Simulation summary

w-AlN, B atom occupying an Al lattice site next to a B atom occupying an Al lattice site, charge -1, spin 1/2, about C1 symmetry, nucleus: Al with 4 N at 1.89 to 1.94 Å, 2.47 Å from the atom with the most spin by PBEsol on HSE06 geometries (remark: this charge is never the stable one; the isotropic part lacks core polarization) → isotropic ²⁷Al hyperfine coupling a -1.01 MHz, axial ²⁷Al hyperfine coupling b (A∥ = a + 2b) 6.20 MHz
interstitial O at the 180° domain wall on (100) in polar orthorhombic (Pca21) HfO₂, opposite tetragonal pattern on the two sides of the wall, polar layers matched, in the -2 charge state, at (0, 0, 0.5) of the non-polar parent cell, 51 Å² wall area per defect by HSE06 on r²SCAN+rVV10 geometries (remark: not checked against measurements; the interstitial leaves its cage as the wall passes; the defect changes its form as the wall passes; uncorrected for its images' field, which can attract the wall) → size of its energy difference between the two domains 0.002 eV
non-crystalline As₂Se₃, one H2 molecule, most stable site in a single supercell, center 2.9 Å from the nearest unperturbed host atom, shortest guest–host distance d(H–Se) = 2.87 Å, static by r²SCAN+rVV10 (remark: a learned potential made the glass) → Bader charge of the molecule -0.02 e, bond length in the molecule 0.750 Å, largest displacement of an atom of the glass 0.40 Å, strain energy of the glass 0.02 eV
W2C (P-31m), N trapped at a vacancy of W, N next to 5 W and 2 C, including the vacancy's formation, N taken from NH3 with release of H2, removed W referred to the pure element by PBEsol on rescaled r²SCAN geometries (remark: not checked against measurements) → solution energy (without zero-point energy) 2.79 eV, solution energy (with zero-point energy from r2SCAN) 2.39 eV
(CH₃)₂NNH₂ on MeCp-covered Rh(111) (MeCp coverage 1.9 nm⁻²), periodic surface cell of 1.57 square nanometres by optB88-vdW//rev-vdW-DF2 (remark: the same calculation in rev-vdW-DF2 missed its lab check on clean surfaces) → adsorption energy (negative if bound) -1.36 eV
α-cristobalite SiO2(101) with 4.9 single silanols per nm², N atom (in a molecule with no bond to the surface; bonded to N and 2 C; accepting an H bond from O) of intact adsorbed Me2NNH2, coverage 0.61 per nm² by PBEsol ΔSCF on r²SCAN+rVV10 geometries (remark: not checked against measurements) → core-level N 1s binding-energy shift (relative to N bonded to N and 2 C in gaseous Me2NNH2) 0.98 eV
amorphous In-Ga-Zn oxide (In:Ga:Zn = 1:4:1), Ga atom (bonded to 4 O; to 5 O without the defect; 2.30 Å from the defect) at an O vacancy with one H 3.1 Å away (charge -1; as H on metal; the missing O was bonded to 3 Ga; the metals nearest to the vacant site are Ga at 1.6 Å, Ga at 2.3 Å, Ga at 2.6 Å, Ga at 3.0 Å and Zn at 3.2 Å) by LAK on r²SCAN geometries (remark: such values missed their lab check; a learned potential made the glass; it may ionize in a larger cell; metals trap two of the electrons, and in HSE06 such forms are almost never as stable as charge +1; includes a lasting rearrangement of the glass) → quadrupole coupling C_Q of ⁷¹Ga -12.0 MHz
4H-SiC, Ga atom occupying a C lattice site, 4H, on C(h), q = 0, 2S = 1, n_def = 1 × 10^20 cm^-3, directional average by r²SCAN + T-matrix and Boltzmann transport (remark: this method missed its lab check; leaves out scattering by the defect's spin or reorientation; rough, as its electronic state depends on the k-points) → lattice thermal conductivity at 300 K (free paths limited by boundaries to 20 nm) 21.8 W/(m K), lattice thermal conductivity at 300 K (free paths limited by boundaries to 100 nm) 40.6 W/(m K), lattice thermal conductivity at 300 K (free paths limited by boundaries to 1000 nm) 62.7 W/(m K)
Al(CH₃)₃ adsorbed on the (110) face of RhAl terminated by both aluminum and rhodium and already bearing 15.8 rhodium adatoms per square nanometer, periodic surface cell of 1.01 square nanometres by rev-vdW-DF2 (remark: a bond is so stretched that an adsorbate may be little more than its pieces; an adsorbed state may be short-lived; it may split as it lands) → shortest bond from adsorbate Al to surface Rh 2.44 Å, shortest bond from adsorbate C to surface Rh 2.09 Å, longest Al-C bond length within the adsorbate 2.46 Å
amorphous Ga-Zn oxide (Ga:Zn = 1:1), O atom (of a hydroxyl; neighbours Zn at 1.92 Å (which has 3 O), Zn at 1.96 Å (4 O), Zn at 2.38 Å (6 O); H at 0.977 Å; 0.98 Å from the defect) at interstitial H (charge -1; as a hydroxyl; nearest metals Zn at 2.4 Å, Zn at 2.5 Å, Ga at 2.6 Å, Ga at 2.7 Å and Zn at 2.7 Å) by LAK on r²SCAN geometries (remark: such values missed their lab check; a learned potential made the glass; metals trap two of the electrons; includes a lasting rearrangement of the glass) → quadrupole coupling C_Q of ¹⁷O -5.32 MHz, field-gradient asymmetry η 0.35
C (Fd-3m), Y on C's site, charge 0, spin 1/2, about Cs symmetry, nucleus: C with 4 C at 1.51 to 1.56 Å, 2.2 Å from the atom with the most spin, mean of 2 alike by r²SCAN on HSE06 geometries (remark: in a test radical the isotropic part was over 25% off the all-electron value) → isotropic ¹³C hyperfine coupling a 27.0 MHz, axial ¹³C hyperfine coupling b (A∥ = a + 2b) 2.71 MHz
dissociation HCOOH* → CHOH* + O* on the Mo(110) surface precovered with 1.1 toluene molecules per nm², periodic surface cell of 1.75 square nanometres by harmonic transition-state theory on rev-vdW-DF2 (remark: this method missed its lab check on clean surfaces' barriers) → log10 of the forward rate constant in s⁻¹ (200 °C) 8.3, log10 of the forward rate constant in s⁻¹ (300 °C) 9.2, log10 of the forward rate constant in s⁻¹ (400 °C) 9.8, log10 of the backward rate constant in s⁻¹ (300 °C, per site at unit coverages) -1.8
GaAs (F-43m, cubic), As-site P at the 90° Ga-core Shockley partial, Burgers vector 1/6⟨112⟩, line along ⟨110⟩, glide plane (111), core structure: glide set, with the double-period reconstruction, one defect per 16.0 Å of line by DFT (r2SCAN) → distance from P to its nearest atom (in the bulk, charge 0) 2.39 Å, Löwdin charge of P (in the bulk, charge 0) -0.07 e, relaxation volume (in the bulk, charge 0) -5.4 Å³
MgF2(110), ligand transfer F* + Sn(acac)2 → acac* + SnF(acac), which hands acac to a top Mg atom (originally bonded to 5 F), 1.58 nm² cell by rev-vdW-DF2//r²SCAN+rVV10 (remark: r2SCAN+rVV10 missed its lab check on barriers; a lower path may exist; a more strongly bound state lies off this path; the saddle may be that of another motion) → overall barrier (largest rise from any state to a later one, desorption included) 0.92 eV
loss of one Cl atom from adsorbed Al(C₂H₅)Cl to the surface, forming Al(C₂H₅)* and Cl*, on Al-terminated Ni₂Al₃(10-11) by RPBE//rev-vdW-DF2 (remark: this method puts whole depositions too far uphill) → reaction energy (each species adsorbed separately) -0.55 eV
interstitial O at the Σ11 (113)[1-10] symmetric tilt grain boundary in fluorite NiSi2, one solute atom per 0.72 nm² by RPBE (remark: not checked against measurements; it's nearly two separate defects in one place; the fracture surfaces are metastable; the cut leaves faces that lie above the crystal's plain ones) → Rice-Wang change in the work of separation per solute atom (negative if embrittling) (solute at its most stable site on either fracture surface) -0.58 eV
the gas-phase protolysis Ti(CH3)Cl3 + CH3OH → Ti(CH3O)(CH3)Cl2 + HCl by ωB97X-D3(BJ) → reaction entropy at 298 K and 1 bar -1.2 J/(mol K), zero-point contribution to the reaction enthalpy -10.7 kJ/mol
non-crystalline GeO₂, reaction Ge-O + HBr → Ge-Br + H-O of one molecule with one Ge-O bond, one site picked for a low-lying product, d(Ge–O) = 1.74 Å, ∠Ge–O–Ge = 136°, attacked Ge bound to 4 O, leaving O to 2 Ge by rev-vdW-DF2 on r²SCAN+rVV10 geometries (remark: barely checked against measurements; a learned potential made the glass; probably about 0.2 eV too low, to judge by coupled cluster on molecules; the attacked bond doesn't fully break) → transition-state energy (relative to the free gas and the empty glass) 0.15 eV, activation barrier (from the molecule's lowest state beside the bond) 0.55 eV
monoclinic ZrO₂, F in an interstitial position next to a Nb atom occupying a Zr lattice site, charge +1, spin 1/2, about C1 symmetry, nucleus: O with 1 F at 2.11 Å, 3 Zr at 2.20 to 2.25 Å and 1 O at 2.25 Å, with the most spin by hybrid DFT (HSE06) (remark: a lower, rearranged state exists) → principal ¹⁷O hyperfine value (smallest in size) 55.0 MHz, principal ¹⁷O hyperfine value (middle in size) 55.2 MHz, principal ¹⁷O hyperfine value (largest in size) -297 MHz, core-polarization part of the isotropic ¹⁷O hyperfine coupling 101 MHz
N on Si's site near the interface of pseudomorphic Si0.75Ge0.25 on Si(001), 0.3 Å into the Si from interface 1, at a site bonded to 4 Si by TASK (remark: one site in one model; the same calculation in HSE06 missed its lab check) → effective correlation energy U (charge 0) 0.66 eV
amorphous InGaZnO4 (cooled at 3 K/ps), O atom (bonded to 1 In and 2 Ga; 3.91 Å from the defect) at interstitial H (charge -1; as a hydroxyl; nearest metals Ga at 2.4 Å, Zn at 2.4 Å, In at 2.5 Å, In at 2.8 Å and Ga at 3.3 Å) by DFT (r2SCAN) (remark: not checked against measurements; a learned potential made the glass; it may ionize in a larger cell; metals trap two of the electrons, and in HSE06 such forms are almost never as stable as charge +1; includes a lasting rearrangement of the glass; without the cell's charged background, about 0.2 eV higher per unit of positive charge; with the core hole its sign may differ) → initial-state O 1s binding-energy shift (relative to its element's mean in the defect-free film) -0.07 eV, initial-state O 1s binding-energy shift (relative to the same atom without the defect) 0.00 eV
In-Ga-Zn oxide (amorphous, 1:3:2 metal atomic ratio), O atom (bonded to 2 In and 2 Zn; 3.47 Å from the defect) at an O vacancy (charge 0; the missing O was bonded to 1 In, 1 Ga and 2 Zn; nearest metals In at 1.5 Å, Zn at 1.8 Å, Ga at 2.0 Å, Zn at 2.5 Å and Ga at 3.6 Å) by DFT (r2SCAN) (remark: such values missed their lab check; a learned potential made the glass) → quadrupole coupling C_Q of ¹⁷O 1.95 MHz, field-gradient asymmetry η 0.65
hydroxylated, reconstructed SrO-terminated (001) surface of tetragonal SrTiO₃, with OH bridging two Sr and lattice OH, after replacing 0.8 OH per nm² by F, in-plane supercell area: 1.21 nm2 by HSE06//r²SCAN+rVV10 → highest occupied level of the slab's upper half (relative to vacuum) -5.94 eV, lowest unoccupied level of the slab's upper half (relative to vacuum) -2.24 eV
wurtzite GaN (P6₃mc, hexagonal), N vacancy next to a Mn atom occupying a Ga lattice site, charge +1, spin 2, about Cs symmetry, nucleus: Ga with 4 N at 1.94 to 1.98 Å, 3.25 Å from the atom with the most spin by hybrid DFT (HSE06) (remark: the isotropic part lacks core polarization) → principal ⁶⁹Ga hyperfine value (smallest in size) 18.8 MHz, principal ⁶⁹Ga hyperfine value (middle in size) 18.9 MHz, principal ⁶⁹Ga hyperfine value (largest in size) 21.4 MHz
HfZrO₄ (Pc, monoclinic), O self-interstitial next to a W atom occupying a Hf lattice site, polar orthorhombic phase, Hf and Zr in alternate (001) planes, charge -1, spin 1/2, about C1 symmetry, nucleus: Hf with 7 O at 2.07 to 2.26 Å, 3.6 Å from the atom with the most spin by DD-PBE0 on HSE06 geometries (remark: hardly checked against measurements for such a metal; the isotropic part lacks core polarization) → isotropic ¹⁷⁷Hf hyperfine coupling a 9.74 MHz, axial ¹⁷⁷Hf hyperfine coupling b (A∥ = a + 2b) 0.60 MHz
β-Ga₂O₃ (C2/m, monoclinic), N atom occupying an O lattice site next to a Ge atom occupying a Ga lattice site, lowest formation energy configuration for each q by DFT (r2SCAN) (remark: the pair may not be bound; not checked against measurements) → relaxation volume (charge +2, Fermi level at the valence band top) 1.8 Å³, relaxation volume (charge +2, Fermi level at the conduction band bottom) 16.2 Å³, slope of the formation energy with tensile biaxial strain in the (001) plane (charge +2, Fermi level at the valence band top) -148 meV/%, slope of the formation energy with tensile strain under uniaxial stress along [100] (charge +2, Fermi level at the valence band top) -82 meV/%
interstitial H in amorphous SnO2, 156-atom sample no. 2 by HISS + transition-state theory with r²SCAN prefactors (remark: a learned potential made the glass; the activation energy is too high, to judge by measurements on In-Ga-Zn oxides) → activation energy of the defect's diffusivity (charge +1, 100 to 400 °C) 1.79 eV, log10 of the diffusivity's Arrhenius prefactor in cm²/s (charge +1, 100 to 400 °C) -0.7
MoP (P-6m2, hexagonal), V_Mo–N complex, 3 P and 1 Mo around the nitrogen atom by DFT (r2SCAN) → shortest N-P distance 1.79 Å, shortest N-Mo distance 2.17 Å, distance of N from the nearest ideal Mo site (a vacated one) 1.17 Å
initially bare NiSi(010), in the setting Pnma, whose b is the shortest axis, after adsorbing 14.2 O per nm², 1.13 nm² cell by r²SCAN+rVV10 (remark: a rebuilt layer, which a real surface needn't reach; the starting surface has a lower form) → work function 5.58 eV, change in work function from the unmodified surface 0.79 eV
MgO (Fm-3m, cubic), Na atom occupying a Mg lattice site next to a B atom occupying a Mg lattice site, lowest formation energy configuration for each q by hybrid DFT (HSE06) (remark: the supercell may bias an open shell's anisotropy; not checked against measurements) → transition level above the valence band top at a hydrostatic volume change of -1.5% (0/-1) 6.336 eV, transition level above the valence band top at a hydrostatic volume change of +1.5% (0/-1) 6.321 eV, transition level above the valence band top at -2% biaxial strain in the (001) plane in the most favourable orientation (0/-1) 6.313 eV, transition level above the valence band top at -1% strain under uniaxial stress along [110] in the most favourable orientation (0/-1) 6.298 eV, transition level above the valence band top at +1% strain under uniaxial stress along [110] in the most favourable orientation (0/-1) 6.270 eV
reaction Si2Cl6* → 2 SiCl3* on Si-terminated tetragonal MoSi2(112) precovered with 1.8 C6H6 per nm², periodic surface cell of 1.65 square nanometres by harmonic transition-state theory on r²SCAN+rVV10//rev-vdW-DF2 (remark: the same calculation in rev-vdW-DF2 missed its lab check on clean surfaces' barriers; only an estimate, as no saddle converged; may be too fast, as any rise to the separated fragments isn't counted; further bonds break past the saddle) → log10 of the forward rate constant in s⁻¹ (200 °C) -2.3, log10 of the forward rate constant in s⁻¹ (300 °C) 0.2, log10 of the forward rate constant in s⁻¹ (400 °C) 2.0, log10 of the reaction probability per collision from the gas (300 °C, if the layer doesn't block it) -10.7
gallium zinc oxide (amorphous, 2 Ga per 1 Zn), O atom (bonded to 2 Ga and 1 Zn; 3.44 Å from the defect) at an O vacancy (charge +2; the missing O was bonded to 2 Ga and 1 Zn; nearest metals Zn at 2.4 Å, Ga at 2.5 Å, Ga at 2.8 Å, Ga at 2.9 Å and Zn at 3.3 Å) by DFT (r2SCAN) (remark: not checked against measurements; a learned potential made the glass; without the cell's charged background, about 0.2 eV higher per unit of positive charge; with the core hole its sign may differ) → initial-state O 1s binding-energy shift (relative to its element's mean in the defect-free film) -0.39 eV, initial-state O 1s binding-energy shift (relative to the same atom without the defect) -0.06 eV